compound	theory	energy of grafting [eV per site]
⅔ H + ⅓ Cl on Si(111) at −1% strain	DFT-PBEsol	-0.226